First-principles data

crystal & space group & case & functional & calculated band-gap energy [eV] \\
\hline
Bi2In2Sb2Te9 & C2/m, no. 12 & two-dimensional crystal, 1 layer & HSE12s & 0.67 \\